First-principles data

formula  case  functional  remark  d(N_ads–Ta_surf), shortest [Å]  d(Ta_ads–N_surf), shortest [Å]  vertical distance of the precursor's Ta above the undisturbed layer's highest heavy atom [Å]  Q_Bader(adsorbate) [e]
bare cubic-phase TaN(100) with a distortion  pentakis(dimethylamido)tantalum adsorbed on a full inhibitor layer of bis(dimethylamino)dimethylsilane (bound by SiMe2(NMe2)2 → SiC4H12N* + C2H6N*; 1.3 per nm²), less one molecule per cell,, 1.54 nm² cell  r2SCAN+rVV10  the ideal slab's distortion is peculiar to this cell  2.23  2.11  -0.6  -0.32